Simulation summary

Formula  Space group  Theory  Result
monoclinic Sc6GeAs2Te3  C2/m  r²SCAN  mean Bader effective charge Q_B of Sc 1.61 e; mean Bader effective charge Q_B of Ge -1.98 e; mean Bader effective charge Q_B of As -1.85 e; mean Bader effective charge Q_B of Te -1.33 e
orthorhombic Mo12PtGe3  Pmmm  r²SCAN  mean Bader effective charge Q_B of Mo 0.28 e; mean Bader effective charge Q_B of Pt -1.42 e; mean Bader effective charge Q_B of Ge -0.63 e
orthorhombic CoPO4  Cmcm  r2SCAN+U  mean Bader effective charge Q_B of Co 1.84 e; mean Bader effective charge Q_B of P 3.89 e; mean Bader effective charge Q_B of O -1.43 e
tetragonal Hf3VRh2  P4/mmm  r²SCAN  mean Bader effective charge Q_B of Hf 1.25 e; mean Bader effective charge Q_B of V -0.38 e; mean Bader effective charge Q_B of Rh -1.69 e
monoclinic TiS2I2  C2/m  r2SCAN+rVV10  mean Bader effective charge Q_B of Ti 1.70 e; mean Bader effective charge Q_B of S -0.40 e; mean Bader effective charge Q_B of I -0.45 e
triclinic C22H28MnN6O10S2  P-1  r2SCAN+rVV10  mean Bader effective charge Q_B of N -1.32 e; mean Bader effective charge Q_B of H 0.33 e; mean Bader effective charge Q_B of Mn 1.57 e; mean Bader effective charge Q_B of C 0.44 e; mean Bader effective charge Q_B of O -1.29 e; mean Bader effective charge Q_B of S 0.14 e
orthorhombic Y6Ni2Bi  Immm  r²SCAN  mean Bader effective charge Q_B of Y 1.08 e; mean Bader effective charge Q_B of Ni -2.20 e; mean Bader effective charge Q_B of Bi -2.09 e
orthorhombic MnNiGe  -  r²SCAN  mean Bader effective charge Q_B of Mn 0.77 e; mean Bader effective charge Q_B of Ni -0.30 e; mean Bader effective charge Q_B of Ge -0.47 e